DFT results

GaN, iridium on the gallium site, charge -1, spin 3/2, about C3v symmetry, nucleus: Ga with 4 N at 1.90 to 1.97 Å, 3.15 Å from the atom with the most spin, mean of 3 alike
functional: r2SCAN on HSE06 geometries
remark: the isotropic part lacks core polarization; in a test radical the isotropic part was over 25% off the all-electron value
⁶⁹Ga isotropic hyperfine coupling: 13.3 MHz
b(⁶⁹Ga) (axial hf term, A∥ = a + 2b): -0.85 MHz